Calculated properties

## Al2TiSr2BaO9 (P-3m1, no. 164)
MS2 results
remark: doubtful: it includes the strain energy of another functional's geometry
alloy formation enthalpy from the P-3m1 parent compounds Sr3TiAl2O9 and Ba3TiAl2O9: 7.231 meV/atom